SevenNet-l3i5 (machine-learned potential) predicts that FePd (P6_3/mmc, hexagonal) has a V/N of 14.1 Å^3/atom.

GGA-PBE gives Cd2SiO4 (I4/mmm, tetragonal) a ρ of 6.911 g/cc, an avg. NN distance rNN of 1.956 Å, an a-axis length of 3.558 Å, a unit-cell parameter c of 12.03 Å and an avg. NN distance at the Cd site (9 neighbors) of 2.511 Å.

PET-OMAD-S+D3(BJ) (machine-learned potential) gives Ga2TeSe (R3m, rhombohedral) (-2.4% biaxial strain parallel to (0001)) a lowest optical phonon frequency at Γ (imaginary shown as negative) of 40.61 cm-1.

GLLB-SC gives BaMgSeTe (R3m, rhombohedral) a hole effective mass (harmonic mean over directions) of 0.498 m_e.

GGA-PBEsol gives zinc-blende AlAs (F-43m) an E − EWZ of -5.05 meV atom⁻¹.

PET-OMAD-S (machine-learned potential) predicts that AuAgAl (R3m, rhombohedral) has a V/N of 16.4 Å^3/atom.

GGA-PBE predicts that Ti2VCN2 (P-3m1) (+1.6% uniaxial strain along [0001], other dimensions held) (remark: doubtful) has a DOS within ~0.2 eV of EF of 0.496 states/eV per atom, an E_strain of 3.663 meV atom⁻¹ and a uniaxial tensile stress (negative in compression) of 7.818 GPa.

GGA-PBEsol predicts that Zn2SSe (R3m, rhombohedral) (P = 2 GPa) has a CBM effective mass of 0.14 m_e.

SevenNet-l3i5 (machine-learned potential) predicts that Mg7Ti (P-6m2, hexagonal) (-0.75% biaxial strain parallel to (0001)) has a V/N of 21.8 Å^3/atom.

GGA-PBEsol gives B3As2Sb (Imm2, orthorhombic) a calculated min. direct gap of 1.315 eV.

GGA-PBEsol predicts that Ag5In3Sb4 (Pmm2, orthorhombic) (+3.6% [001]/[010] shear strain) has an E_strain of 1.421 meV atom⁻¹ and a shear stress component of 0.496 GPa.

PET-OMAD-S (machine-learned potential) predicts that ZrTiSi2 (Cmmm, orthorhombic) (remark: without LO-TO splitting) has a highest Γ-point phonon frequency of 358 cm-1.

HSE gives Zn5S3SeTe (Imm2, orthorhombic) (-1% biaxial strain parallel to (001)) a calculated min. direct gap of 2.166 eV.

PBE+D3 gives Al2AsSb (R3m, rhombohedral) a V/N of 26.3 Å^3/atom.

GGA-PBE predicts that PbZnTe2 (R3m) has a CBM effective mass of 0.39 m_e.

GGA-PBE gives Hf2Ta5N7 (C2/m, monoclinic) an avg. NN distance at the Ta site (6 neighbors) of 2.230 Å.

PET-OMat-S (machine-learned potential) predicts that TiHf2NbO8 (C2/m) has an incompressibility of 211 GPa.

GGA-PBE predicts that IrSnO4 (Cmmm, orthorhombic) (+2% biaxial strain parallel to (100)) has a V/N of 12.3 Å^3/atom.

r²SCAN gives Sn3S2Se (P-3m1, trigonal) a V/N of 25.4 Å^3/atom.

GGA-PBEsol predicts that Mg2H2GeO5 (Imm2, orthorhombic) (+4.5% [010]/[001] shear strain) (remark: doubtful: the cell may not be fully relaxed) has a hole effective mass (harmonic mean over directions) of 5.744 m_e and an E_strain of 0.962 meV atom⁻¹.

PET-OMat-S+D3(BJ) (machine-learned potential) gives Sr3Hf2SnO9 (P4/mmm, tetragonal) (P = 7.5 GPa) a V/N of 13.3 Å^3/atom.

PBE+U gives BaLaNi2O5 (P4/mmm, tetragonal) an a-axis length of 3.975 Å and a unit-cell parameter c of 7.779 Å.

DFT-LDA predicts that Ag2NiSn (F-43m, cubic) has a DOS within ~0.2 eV of EF of 0.396 states/eV per atom and a mean magnitude of the group velocity on the Fermi surface of 8.386 10⁵ m/s.

GFN1-xTB (tight binding) gives GeSi3 (Imm2, orthorhombic) (+1.5% biaxial strain parallel to (010), zero out-of-plane strain) a calculated band gap Eg of 0.31 eV.